Formula & System & Method & Remark & Isotropic hyperfine parameter a for ²⁷Al [MHz] & Axial part b of the aluminum-27 hyperfine interaction (A∥ = A$_{iso}$ + 2b) [MHz] \\
\hline
w-aluminum nitride & complex formed by a N interstitial and a N interstitial, charge +1, spin 1/2, about C1 symmetry, nucleus: Al with 4 N at 1.87 to 1.88 Å, 2.76 Å from the atom with the most spin & HSE & the isotropic part lacks core polarization & 28.6 & 2.75 \\